Calculations on SrCa2P2 [P-3m1] (at 600 K) with r²SCAN+rVV10 yield a median MFP of heat-carrying phonons of 18 nm, a median speed of heat-carrying phonons of 3.1 km s⁻¹ and a median phonon scattering time for heat-carrying modes of 5.1 ps.